Calculations on substitutional sodium on an tungsten site in a-W39Si23N38 (averaged over sites) with RPBE on r2SCAN geometries (remark: not checked against measurements; a learned potential made the glass; only 2 sites gave a value; sites were chosen for an easy hop of the host's atom) yield a vacancy-mediated migration barrier into an adjacent W vacancy of 0.59 eV.

Calculations on Re on W's site in amorphous W36Si14N50 (mean over sites) with DFT-r2SCAN (remark: not checked against measurements; a learned potential made the glass; the electronic state varies in some hops; sites were chosen for an easy hop of the host's atom) yield a vacancy-mediated migration barrier into an adjacent W vacancy of 1.46 eV.

Calculations on substitutional antimony on an tungsten site in a-WSi2 (averaged over sites) with DFT-r2SCAN (remark: not checked against measurements; a learned potential made the glass; sites were chosen for an easy hop of the host's atom) yield a vacancy-mediated migration barrier into an adjacent W vacancy of 0.99 eV.

Calculations on Si on W's site in amorphous W39Si23N38 (mean over sites) with RPBE on r2SCAN geometries (remark: not checked against measurements; a learned potential made the glass; sites were chosen for an easy hop of the host's atom) yield a vacancy-mediated migration barrier into an adjacent W vacancy of 0.58 eV.